Q: What does DFT-LDA give for CaLaYAg (P4mm)?
A: The DOS within ~0.2 eV of E_F is 1.151 states/eV per atom.

Task: estimate the HSE result for CuRhAgSi (F-43m) (same cell size and shape as IrRhCuSi).
Answer: calculated band gap 0.00 eV

Task: estimate the r2SCAN+D3(BJ) result for Hf2Ti2SSe7 (P3m1) (+2% biaxial strain in the (0001) plane, other dimensions held).
Answer: frequency of the lowest Γ-point optical mode (negative values denote imaginary frequencies) 15.07 cm-1

Task: estimate the r²SCAN result for Sr2ZnO3 (Pnma) (+2% biaxial strain in the (100) plane, other dimensions held).
Answer: average in-plane stress (tensile positive) 3.810 GPa

Task: estimate the SOGGA11 result for Ag5Si (P-62m).
Answer: cell volume per atom 18.1 Å³/atom

Task: estimate the DFT-LDA result for GaAs (P6_3/mmc).
Answer: DOS within ~0.2 eV of E_F 0.428 states/eV per atom

Task: estimate the HSE result for InZn3Eu (I4mm).
Answer: magnetic moment per atom 1.44 μB/atom

Q: What does r²SCAN give for AlInSc4N6 (Amm2) (remark: doubtful)?
A: The hole effective mass m_h* harmonically averaged over directions is 0.588 m_0.